First-principles data

We ran RPBE on NaCo3O6(001) surface (C2/m, no. 12) (remark: relaxed again to a volume 8% larger than its try's) and found that its ΔE_OOH* (RPBE) is 3.89 eV. When the Rh$_2$Bi$_3$ (10$\bar{1}$0) surface (P6$_3$/mmc, hexagonal) (slab: large) is calculated with RPBE, the ΔE_OOH* (RPBE) is 3.67 eV.